| compound | system | theory | remark | reaction enthalpy at 298 K [kJ/mol] |
|---|---|---|---|---|
| the gas-phase reaction Co(CH2CHCH2)(CO)3 → Co(CH2CHCH2)(CO)2 + CO | - | CCSD(T)//PBE0-D3(BJ) | the same calculation in ωB97M-V missed its lab check; a large T1 diagnostic | 108.0 |
| gas-phase reaction MoO2Br2 + Si(OH)(OSiH3)3 → MoO(OSi(OSiH3)3)(OH)Br2 | second reactant: a molecular model of a lone silanol; surface modeled: silica | PBE0-D3(BJ)//ωB97X-D3(BJ) | not checked against measurements | -33.4 |